Computed values

According to HSE06 hybrid DFT, Ba(O2)2 [C2] has a sizes of the largest moments within atomic spheres (O) of 0.31 μB. At the HSE06 hybrid DFT level, monoclinic Bi$_{2}$RuO$_{6}$ [C2/m] shows a sizes of the largest moments within atomic spheres (Ru) of 0.82 μB. At the HSE06 hybrid DFT level, rhombohedral La$_{6}$PtO$_{12}$ [R$\bar{3}$] shows a sizes of the largest moments within atomic spheres (Pt) of 0.69 μB and a sizes of the largest moments within atomic spheres (O) of 0.28 μB. At the HSE06 hybrid DFT level, tetragonal LiUCl$_{4}$ [I4$_{1}$/a] shows a sizes of the largest moments within atomic spheres (U) of 2.75 μB.